Computed values

Task: estimate the r2SCAN+SOC result for SrMgZnGe₂ in I4̄m2.
Answer: DOS near EF (about ±0.4 eV) 0.269 states/eV per atom

Q: What does PBEsol give for Ag₂AuNTe₄ in P4̄2₁m?
A: The DOS near EF (about ±0.4 eV) is 0.495 states/eV per atom and the maximum phonon frequency at Γ (simulation cell) is 368.3 1/cm.

Q: What does r²SCAN give for a (100) slab of BaAl₂S₄ (roughly 8 angstroms thick, using the ordered phase's crystallographic axes, outermost sulfur atoms replaced by tellurium)?
A: The ionisation energy is 6.06 eV.

Task: estimate the PBEsol result for the (11-20) surface of BaSbAs in P3m1 (7.2 Å film).
Answer: workfunction 3.23 eV

Q: What does r²SCAN give for HfNiAl₅ in P4/mmm?
A: The DOS near EF (about ±0.4 eV) is 0.358 states/eV per atom.

Q: What does r²SCAN give for the (100) surface of PbSn4S5 in I4 (9.1 Å film)?
A: The specific surface energy is 0.12 J m⁻².

Task: estimate the rev-vdW-DF2 result for the (100) surface of CaPd2In7 in I4/mmm (4.6 Å film) (remark: doubtful: it includes the strain energy of another functional's geometry).
Answer: specific surface energy 0.82 J m⁻²

Q: What does rev-vdW-DF2 give for Cu₂SnGeO₆ in Pmm2?
A: The mean atomic volume is 12.3 Å³/atom.

Q: What does PBEsol give for the WRu₂Zn (110) surface in P4/mmm (8.6 Å slab)?
A: The DOS near EF (about ±0.2 eV) is 0.659 states/eV per atom.

Task: estimate the PBEsol result for a neutral Ca-site vacancy (VCa) in Ca₂ScPt₄Si₃ in C222 (30-atom simulation cell).
Answer: mean outward relaxation of the nearest neighbours around the defect -0.016 angstrom and greatest distance moved by any host atom 0.166 angstrom

Task: estimate the r²SCAN result for Ge substituting for Al in InGaAlSb3 in Amm2 (1 in 4).
Answer: DOS near EF (about ±0.4 eV) 0.338 states/eV per atom

Task: estimate the r²SCAN result for the BaSrCrO₄ (010) surface in P2₁/m (11.5 Å slab).
Answer: ionisation energy 3.48 eV